First-principles data

- SiH₂Cl on Si-terminated tetragonal MoSi₂(112) with 8.1 preadsorbed Cl atoms per nm², lateral cell area: 1.24 nm²: RPBE//rev-vdW-DF2 (remark: the same calculation in rev-vdW-DF2 missed its lab check on clean surfaces; the surface itself rearranges; the layer rearranges into a higher form than its reference, and a lower one may exist; the layer has a lower arrangement that the search missed; may include a further rebuilding of the surface) energy of formation from SiH₄(g), HCl(g) and H₂(g) 0.66 eV
- AlH(CH₃)₂I(ads) → Al(CH₃)₂I(ads) + H(ads) on Al/Cu-terminated θ-CuAl₂(101): harmonic transition-state theory on rev-vdW-DF2 (remark: this method missed its lab check on barriers; a bond is so stretched that an adsorbate may be little more than its pieces; the barrier may be far too high, as the path may not begin at the reactant's lowest pose; the path may not begin at the reactant's pose; no saddle was found on the path) log10 k_fwd (s⁻¹) at 200 °C 9.6, log10 k_fwd (s⁻¹) at 300 °C 10.3, log10 k_fwd (s⁻¹) at 400 °C 10.9
- amorphous InGaZnO_x (In/Ga/Zn molar ratio 3/1/1), H atom (neighbours In at 1.84 Å (which has 5 O), In at 1.97 Å (5 O), In at 2.38 Å (5 O); nearest O at 2.35 and 2.51 Å) at an O vacancy with one H 3.6 Å away (charge -1; as H on metal; the missing O was bonded to 3 In; the metals nearest to the vacant site are Ga at 1.7 Å, In at 1.7 Å, In at 2.3 Å, In at 3.1 Å and In at 3.1 Å): HSE06 on r²SCAN geometries (remark: such values missed their lab check, which had only other elements; a learned potential made the glass; it may ionize in a larger cell; metals trap two of the electrons, and in HSE06 such forms are almost never as stable as charge +1) ²H quadrupole coupling constant C_Q 0.047 MHz, EFG asymmetry parameter η 0.72
- clean p(2×2)-reconstructed Si(100) surface with asymmetric (buckled) dimers after uptake of 6.8 I atoms/nm², removal of one surface atom as SiI4(g), A = 1.18 nm² per surface cell: HSE06//r²SCAN+rVV10 (remark: not checked against measurements; an upper bound) removal energy at the easiest site found, with any ligands taken from the surface 4.93 eV
- monoclinic HfO₂, oxygen-site nitrogen adjacent to oxygen-site nitrogen, most stable configuration of each charge state: DD-r²SCAN (remark: not checked against measurements) charge-state transition level (3+/4+) referenced to the VBM 1.65 eV, pressure derivative of the (+4/+3) level position above the valence-band maximum -20 meV/GPa, rate of change with pressure of EC − ET for the (+4/+3) level 28 meV/GPa
- the reaction HCOOH* → CHOH* + O* on Mo(321) precovered with 2.4 (Cp) per nm², 1.67 nm² cell: rev-vdW-DF2 (remark: this method missed its lab check on clean surfaces' barriers; the layer has a lower arrangement that the search missed; the clean surface's cell may differ in width) ΔΔE_TS (covered − clean, each vs. gas phase) -0.06 eV
- the gas-phase ligand exchange TaH2F3 + SiH4 → TaH3F2 + SiH3F: transition-state theory with Eckart tunneling on PBE0-D3(BJ)//ωB97X-D3(BJ) (remark: not checked against measurements) decadic logarithm of the reaction rate constant in cm³ per molecule per second at 100 °C in the high-pressure limit -21.5, decadic logarithm of the reaction rate constant in cm³ per molecule per second at 200 °C in the high-pressure limit -19.8, decadic logarithm of the reaction rate constant in cm³ per molecule per second at 300 °C in the high-pressure limit -18.6, decadic logarithm of the reaction rate constant in cm³ per molecule per second at 400 °C in the high-pressure limit -17.7
- 4H-SiC(000-1), with one H on each top C atom, after adsorbing 12.2 O per nm², removal of one surface atom as CO2(g), 0.98 nm² cell: HSE06//r²SCAN+rVV10 (remark: not checked against measurements; a rebuilt layer, which a real surface needn't reach; an upper bound; on the hexagonally stacked one of this polytype's two terraces) removal energy at the easiest site found, with any ligands taken from the surface 8.74 eV
- ordered Ga₀.₅Al₀.₅Sb (P-4m2), aluminum-site strontium, ordered alloy: r²SCAN+rVV10 no. of unpaired electrons for defect charge 0 1, no. of unpaired electrons for defect charge -1 0.0, local magnetic moment on the Sr atom in charge state 0, within its PAW sphere 0.03 μ_B
- amorphous InZnO_x (In/Zn = 2/1), In atom (with a share of the trapped electrons; neighbours O at 2.09, 2.16, 2.25 and 2.28 Å; nearest metal In at 2.84 Å; 1.96 Å from the defect) at an O vacancy (charge 0; the missing O was bonded to 4 In; nearest metals In at 1.4 Å, In at 2.0 Å, In at 2.4 Å, In at 2.8 Å and Zn at 3.7 Å): HSE06 on r²SCAN geometries (remark: such values missed their lab check, which had only other elements; a learned potential made the glass) C_Q(¹¹⁵In) -288 MHz, EFG asymmetry parameter η 0.13
- Pt segregant at the Al-terminated Rh(111)/α-Al₂O₃(0001) coincidence interface, areal solute density 1/0.75 nm⁻², commensurate 3:1 surface cells, θ = 30°, ε(Al₂O₃) = -2.2%, -2.2%: RPBE (remark: the same calculation in r2SCAN missed its lab check; an idealized interface, with no sites tried inside the Al2O3; the cell's two interfaces act on each other across the thin layer) Rice-Wang strengthening energy per solute atom (positive = strengthening, negative = embrittling), solute remaining on the Rh surface -0.31 eV
- Si(001) with an overlayer of HfSiO₄, O vacancy (charge 0; 0.4 Å into the amorphous HfSiO4 from the interface; nearest its centre are Si at 1.3 Å, Hf at 1.6 Å and O at 2.1 Å) in a stack: PBEsol on HSE06 geometries (remark: atoms' shifts narrowly missed their lab check; one small model of the interface) defect-induced Si 2p core-level binding-energy shift without final-state effects, for an individual atom 1.3 Å from the defect centre -0.61 eV, defect-induced Hf 4f core-level binding-energy shift without final-state effects, for an individual atom 1.6 Å from the defect centre -0.09 eV, defect-induced O 1s core-level binding-energy shift without final-state effects, for an individual atom 2.1 Å from the defect centre -0.33 eV, defect-induced O 1s core-level binding-energy shift without final-state effects, for an individual atom 2.7 Å from the defect centre 0.15 eV, defect-induced O 1s core-level binding-energy shift without final-state effects, for an individual atom 2.8 Å from the defect centre -0.26 eV, defect-induced O 1s core-level binding-energy shift without final-state effects, for an individual atom 2.9 Å from the defect centre 0.14 eV
- amorphous In-Ga-Zn oxide (In:Ga:Zn = 1:4:1), Ga atom (bonded to 4 O; 3.77 Å from the defect) at an O vacancy holding one H (charge -1; as H on metal; the missing O was bonded to 2 Ga and 1 Zn; nearest metals Zn at 1.6 Å, Ga at 1.7 Å, Ga at 1.9 Å, Ga at 3.2 Å and Ga at 3.2 Å): DFT-r2SCAN (remark: not checked against measurements; a learned potential made the glass; metals trap two of the electrons, and in HSE06 such forms are almost never as stable as charge +1; without the cell's charged background, about 0.2 eV higher per unit of positive charge; with the core hole its sign may differ) initial-state chemical shift of the Ga 1s binding energy from its mean in the defect-free film 0.48 eV, initial-state gallium 1s core-electron binding energy minus that of the same atom without the defect 0.01 eV
- a-Si:H (10% H, H₁₂Si₁₀₈ cell), reaction Si-Si + H2S → Si-SH + H-Si of one molecule with one Si-Si bond, at one 2.35 Å bond selected for its low-energy transition state, attacked Si coordinated to 4 Si, leaving Si to 4 Si at 99°, 104° and 119° to that bond: r²SCAN+rVV10 (remark: barely checked against measurements; a learned potential made the glass; probably about 0.2 eV too low, to judge by coupled cluster on molecules; the highest of 2 saddles) activation energy relative to the molecule's lowest-energy state next to the bond 0.76 eV
- O vacancy–F complex in the interface region of Al₂O₃ on the In-terminated (001) surface of InAs, 0.4 Å into the amorphous Al2O3 from interface 1, the upper cation-terminated (001) face of InAs against Al2O3: TASK (remark: one site in one model; shallow levels aren't counted; includes a wider rearrangement of the stack) charge state with the lowest formation energy at every Fermi level in the InAs gap 1 e
- amorphous InGaZnO_x (In/Ga/Zn molar ratio 2/1/3), O atom (bonded to 1 Ga and 3 Zn; to 1 Ga and 2 Zn without the defect; 2.42 Å from the defect) at interstitial H (charge -1; as H on metal; nearest metals Ga at 1.6 Å, In at 1.9 Å, Zn at 2.7 Å, Zn at 3.0 Å and Ga at 3.2 Å): DFT-r2SCAN (remark: such values missed their lab check; a learned potential made the glass; usually not the lowest form at this charge) NQCC C_Q for ¹⁷O 1.63 MHz, EFG asymmetry parameter η 0.87